We ran PBEsol on HSE06 geometries on Fe replacing Ti in rutile TiO2 (P42/mnm) (charge -1, spin 5/2, about D2h symmetry, nucleus: Ti with 6 O at 1.92 to 2.00 Å, 2.96 Å from the atom with the most spin, mean of 2 alike) (remark: not checked against measurements; the sign means little, as η is near 1) and found that its e²qQ/h of ⁴⁷Ti is 17.0 MHz.